DFT results

Task: estimate the LDA on r2SCAN+rVV10 geometries result for a shorted capacitor of polar (Pca21) ZrO2 (001) between Mo(110) electrodes (8 cation planes thick, bcc Mo strained to fit the film, abrupt single-domain model, polarization counted from cubic fluorite, with 1/2 O removed and 1/2 F added for each outermost cation at its top interface, polarized away from the top interface) (remark: the same calculation in HSE06 missed its lab check).
Answer: electron Schottky barrier height with polarization pointing away from the interface 1.13 eV, electron Schottky barrier height with polarization pointing toward the interface 1.16 eV, E_F − E_V at the interface that the polarisation points away from 2.68 eV and hole barrier height for polarization directed toward the interface 2.66 eV

Task: estimate the PBEsol with a finer k-mesh on r2SCAN+rVV10 geometries result for a shorted Hf₀.₅Zr₀.₅O₂-based FeCAP (Pca21 phase, (001) orientation) with CoSi₂(001) electrodes terminated by silicon (8 cation planes thick, ordered alloy, fluorite-type CoSi2 strained to fit the film, abrupt single-domain model, polarization counted from cubic fluorite, with 1/2 O removed for each outermost cation at its top interface, polarized toward the top interface) (remark: the same calculation in HSE06 missed its lab check; the electrode is strained by up to 5.1%).
Answer: electron Schottky barrier height with polarization pointing away from the interface 1.26 eV, electron Schottky barrier height with polarization pointing toward the interface 1.12 eV, E_F − E_V at the interface that the polarisation points away from 2.76 eV and hole barrier height for polarization directed toward the interface 2.90 eV

Task: estimate the r2SCAN+rVV10 result for the WN/o-Hf₀.₅Zr₀.₅O₂/WN stack in short circuit ((001)-oriented Pca2_1 film, N-terminated (0001) electrodes) (8 cation planes thick, ordered alloy, NiAs-type WN strained to fit the film, abrupt single-domain model, polarization counted from cubic fluorite) (remark: the same calculation in HSE06 missed its lab check; the electrode is strained by up to 7.2%; the relaxation didn't fully converge; an electrode reconstructed).
Answer: electron Schottky barrier height with polarization pointing away from the interface 1.19 eV, electron Schottky barrier height with polarization pointing toward the interface 3.14 eV and hole barrier height for polarization directed toward the interface 1.51 eV

Q: What does HSE06 band edges on the r2SCAN+rVV10 line-up give for a shorted capacitor of polar (Pca21) Hf0.5Zr0.5O2 (001) between Mo(110) electrodes (8 cation planes thick, ordered alloy, bcc Mo strained to fit the film, abrupt single-domain model, polarization counted from cubic fluorite, with Zr in place of all the outermost cations at its top interface, polarized away from the top interface) (remark: this method missed its lab check)?
A: The electron Schottky barrier height with polarization pointing away from the interface is 2.23 eV, the electron Schottky barrier height with polarization pointing toward the interface is 1.92 eV, the E_F − E_V at the interface that the polarisation points away from is 3.53 eV and the hole barrier height for polarization directed toward the interface is 3.84 eV.

Q: What does PBEsol on r2SCAN+rVV10 geometries give for (001)-oriented polar orthorhombic Hf₀.₅Zr₀.₅O₂ (space group Pca2_1) between short-circuited (110)-oriented tungsten electrodes (8 cation planes thick, ordered alloy, at +2% biaxial strain, bcc W strained to fit the film, abrupt single-domain model, polarization counted from cubic fluorite) (remark: the same calculation in HSE06 missed its lab check)?
A: The electron Schottky barrier height with polarization pointing toward the interface is 1.78 eV.

Q: What does HSE06 band edges on the r2SCAN+rVV10 line-up give for (001)-oriented polar orthorhombic ZrO₂ (space group Pca2_1) between short-circuited (110)-oriented tungsten electrodes (8 cation planes thick, bcc W strained to fit the film, abrupt single-domain model, polarization counted from cubic fluorite, with 1/2 O removed and 1/2 F added for each outermost cation at its top interface, polarized away from the top interface) (remark: this method missed its lab check)?
A: The electron Schottky barrier height with polarization pointing away from the interface is 1.81 eV, the electron Schottky barrier height with polarization pointing toward the interface is 2.32 eV, the E_F − E_V at the interface that the polarisation points away from is 3.74 eV and the hole barrier height for polarization directed toward the interface is 3.23 eV.

Task: estimate the PBEsol with a finer k-mesh on r2SCAN+rVV10 geometries result for a shorted capacitor of wurtzite Al0.67Sc0.33N (0001) between Ti-ended TiN(111) electrodes (8 cation planes thick, ordered alloy with zigzag chains of the rarer cation, rock-salt TiN strained to fit the film, abrupt single-domain model, with Pt in place of the metal of the electrode's first plane at its top interface, polarized toward the top interface) (remark: the same calculation in HSE06 missed its lab check; the electrode is strained by up to 5.6%; an electrode reconstructed).
Answer: electron Schottky barrier height with polarization pointing away from the interface 0.49 eV, electron Schottky barrier height with polarization pointing toward the interface 1.97 eV, E_F − E_V at the interface that the polarisation points away from 2.40 eV and hole barrier height for polarization directed toward the interface 0.92 eV

Q: What does PBEsol with a finer k-mesh on r2SCAN+rVV10 geometries give for the IrO₂/o-Hf₀.₅Zr₀.₅O₂/IrO₂ stack in short circuit ((001)-oriented Pca2_1 film, O-terminated (100) electrodes) (8 cation planes thick, ordered alloy, rutile IrO2 strained to fit the film, abrupt single-domain model, polarization counted from cubic fluorite, with 1/2 N added for each outermost cation at its top interface, polarized away from the top interface) (remark: the same calculation in HSE06 missed its lab check; an electrode reconstructed)?
A: The electron Schottky barrier height with polarization pointing away from the interface is 2.51 eV, the electron Schottky barrier height with polarization pointing toward the interface is 1.24 eV, the E_F − E_V at the interface that the polarisation points away from is 1.49 eV and the hole barrier height for polarization directed toward the interface is 2.76 eV.

Q: What does HSE06 band edges on the r2SCAN+rVV10 line-up give for a shorted capacitor of polar (Pca21) Hf0.5Zr0.5O2 (001) on Ti-ended TiN(111) and under Al(111) (8 cation planes thick, ordered alloy, rock-salt TiN and fcc Al strained to fit the film, abrupt single-domain model, polarization counted from cubic fluorite, polarized away from the top interface) (remark: this method missed its lab check; the top electrode is strained by up to 6.9%; an electrode reconstructed; the film became distorted at an interface)?
A: The electron Schottky barrier height with polarization pointing away from the interface is 1.72 eV, the electron Schottky barrier height with polarization pointing toward the interface is 0.80 eV, the E_F − E_V at the interface that the polarisation points away from is 3.99 eV and the hole barrier height for polarization directed toward the interface is 4.91 eV.

Task: estimate the LDA on r2SCAN+rVV10 geometries result for a wurtzite-type AlN(0001) capacitor with Ti-terminated TiN(111) electrodes at zero bias (8 cation planes thick, rock-salt TiN strained to fit the film, abrupt single-domain model, with 1 N added for each outermost cation at its top interface, polarized away from the top interface) (remark: the same calculation in HSE06 missed its lab check; an electrode reconstructed).
Answer: electron Schottky barrier height with polarization pointing away from the interface 3.49 eV, electron Schottky barrier height with polarization pointing toward the interface 2.33 eV, E_F − E_V at the interface that the polarisation points away from 0.80 eV and hole barrier height for polarization directed toward the interface 1.96 eV

Q: What does PBEsol with a finer k-mesh on r2SCAN+rVV10 geometries give for (111)-oriented polar orthorhombic HfO₂ (space group Pca2_1) between short-circuited (0001)-oriented ruthenium electrodes (6 cation planes thick, hcp Ru strained to fit the film, abrupt single-domain model, polarization counted from cubic fluorite, with 1/2 O removed for each outermost cation at its top interface, polarized away from the top interface) (remark: the same calculation in HSE06 missed its lab check)?
A: The electron Schottky barrier height with polarization pointing away from the interface is 1.65 eV, the electron Schottky barrier height with polarization pointing toward the interface is 2.01 eV, the E_F − E_V at the interface that the polarisation points away from is 2.71 eV and the hole barrier height for polarization directed toward the interface is 2.36 eV.

Task: estimate the r2SCAN+rVV10 result for a shorted capacitor of wurtzite Zn0.67Mg0.33O (0001) between Rh-ended RhAl(001) electrodes (8 cation planes thick, ordered alloy with zigzag chains of the rarer cation, CsCl-type RhAl strained to fit the film, abrupt single-domain model) (remark: the same calculation in HSE06 missed its lab check; the electrode is strained by up to 5.8%).
Answer: electron Schottky barrier height with polarization pointing away from the interface 0.31 eV, electron Schottky barrier height with polarization pointing toward the interface 0.53 eV, E_F − E_V at the interface that the polarisation points away from 1.84 eV and hole barrier height for polarization directed toward the interface 1.62 eV